Simulation summary

Task: estimate the r²SCAN result for the (0001) surface of Pt3ZnB in R-3m.
Answer: E_surf 1.28 J m⁻²